Computed values

With RPBE on r²SCAN geometries, we obtain for vacancy-mediated calcium diffusion in hafnium nitride (HfN) (Fm-3m) (on the Hf sublattice, in a pair with one Hf vacancy) (remark: the same calculation in r2SCAN missed its lab check) an activation energy of diffusion at a fixed vacancy concentration of 4.38 eV.

Calculations on vacancy-mediated gold diffusion in vanadium nitride (VN) (P-6m2) (substituting for V, as a complex with a vacant V site) with RPBE on r²SCAN geometries (remark: the same calculation in r2SCAN missed its lab check; a structure wasn't relaxed in its final electronic state) yield an activation energy of diffusion at a fixed vacancy concentration of 2.21 eV.

With RPBE on r²SCAN geometries, we obtain for vacancy-mediated vanadium diffusion in titanium monosilicide (TiSi) (Pnma) (substituting for Ti, with an Ti vacancy partner, cell setting b < c < a) (remark: the same calculation in r2SCAN missed its lab check) an activation energy of diffusion at a fixed vacancy concentration of 3.04 eV.

With r²SCAN, we obtain for vacancy-mediated calcium diffusion in titanium nitride (TiN) (Fm-3m) (on the Ti sublattice, in a pair with one Ti vacancy) (remark: this method missed its lab check) an activation energy of diffusion at a fixed vacancy concentration of 3.68 eV.

With r²SCAN, we obtain for vacancy-mediated titanium diffusion in tungsten carbide (WC) (P-6m2) (on the W sublattice, in a pair with one W vacancy) (remark: this method missed its lab check; may not be converged with the cell's size) an activation energy of diffusion at a fixed vacancy concentration of 3.46 eV.

With r²SCAN, we obtain for vacancy-mediated indium diffusion in titanium diboride (TiB2) (P6/mmm) (on the Ti sublattice, in a pair with one Ti vacancy) (remark: this method missed its lab check; may not be converged with the cell's size) an activation energy of diffusion at a fixed vacancy concentration of 5.47 eV.

Calculations on Co migration by the vacancy mechanism in NbSi2 (P6222) (on Si's site, paired with a vacancy of Si) with r²SCAN (remark: this method missed its lab check) yield an activation energy of diffusion at a fixed vacancy concentration of 0.57 eV.

With PBEsol on r²SCAN geometries, we obtain for In migration by the vacancy mechanism in TaN (P-6m2) (on N's site, paired with a vacancy of N) (remark: the same calculation in r2SCAN missed its lab check; may not be converged with the cell's size; a structure wasn't relaxed in its final electronic state) an activation energy of diffusion at a fixed vacancy concentration of 2.96 eV.

With PBEsol on r²SCAN geometries, we obtain for vacancy-mediated silicon diffusion in niobium diboride (NbB2) (P6/mmm) (on the Nb sublattice, in a pair with one Nb vacancy) (remark: the same calculation in r2SCAN missed its lab check; a structure wasn't relaxed in its final electronic state; an upper bound) an activation energy of diffusion at a fixed vacancy concentration of 3.94 eV.

Calculations on vacancy-mediated zirconium diffusion in trimolybdenum silicide (Mo3Si) (Pm-3n) (on the Mo sublattice, in a pair with one Mo vacancy) with PBEsol on r²SCAN geometries (remark: the same calculation in r2SCAN missed its lab check) yield an activation energy of diffusion at a fixed vacancy concentration of 3.03 eV.

Calculations on vacancy-mediated hafnium diffusion in Ru-Al compound Ru2Al3 (I4/mmm) (on the Al sublattice, in a pair with one Al vacancy) with r²SCAN (remark: this method missed its lab check; a lower, disordered structure isn't counted; an upper bound) yield an activation energy of diffusion at a fixed vacancy concentration of 1.50 eV.

With RPBE on r²SCAN geometries, we obtain for vacancy-mediated antimony diffusion in hafnium carbide (HfC) (Fm-3m) (on the Hf sublattice, in a pair with one Hf vacancy) (remark: the same calculation in r2SCAN missed its lab check; a lower path may be missing) an activation energy of diffusion at a fixed vacancy concentration of 3.15 eV.

With RPBE on r²SCAN geometries, we obtain for vacancy-mediated yttrium diffusion in copper dialuminide (CuAl2) (I4/mcm) (on the Al sublattice, in a pair with one Al vacancy) (remark: the same calculation in r2SCAN missed its lab check; an upper bound) an activation energy of diffusion at a fixed vacancy concentration of 0.56 eV.

With r²SCAN, we obtain for vacancy-mediated platinum diffusion in purple plague (AuAl2) (Fm-3m) (begun from Pt on an Al site and an Al vacancy, lowest pair configuration with Pt relocated to an Au site) (remark: this method missed its lab check) an activation energy of diffusion at a fixed vacancy concentration of 0.61 eV.

Calculations on Fe migration by the vacancy mechanism in IrAl (Pm-3m) (on Ir's site, paired with a vacancy of Ir) with RPBE on r²SCAN geometries (remark: the same calculation in r2SCAN missed its lab check; may not be converged with the cell's size; an upper bound) yield an activation energy of diffusion at a fixed vacancy concentration of 4.39 eV.

With optB86b-vdW on r²SCAN geometries, we obtain for Ta migration by the vacancy mechanism in OsAl (Pm-3m) (starting from Ta on Os's site and a vacancy of Os, whose lowest pair has Ta moved to Al's site) (remark: the same calculation in r2SCAN missed its lab check; an upper bound) an activation energy of diffusion at a fixed vacancy concentration of 2.56 eV.